Computed values

We ran optB88-vdW//rev-vdW-DF2 on F/Ru(0001) adlayer system with atomic F (periodic surface cell of 1.02 square nanometres) and found that its mean formation energy per adsorbate (1.0 per nm², against F2(g)) is -3.14 eV, its mean formation energy per adsorbate (3.9 per nm², against F2(g)) is -3.13 eV, its mean formation energy per adsorbate (5.9 per nm², against F2(g)) is -3.13 eV, its mean formation energy per adsorbate (7.9 per nm², against F2(g)) is -3.10 eV, its mean formation energy per adsorbate (9.8 per nm², against F2(g)) is -3.02 eV and its mean formation energy per adsorbate (11.8 per nm², against F2(g)) is -2.95 eV.